Calculated properties

Compound  Case  Theory  Remark  E(+5/+3) − EV, with EV of amorphous InGaZnO4 [eV]
C on O's site with added H near the interface of amorphous HfO2 on amorphous InGaZnO4  0.9 Å into the amorphous InGaZnO4 from interface 1  TASK  one site in one model; the glass itself may hold the carrier; includes a wider rearrangement of the stack; an unsure charge correction; the same calculation in HSE06 missed its lab check  2.06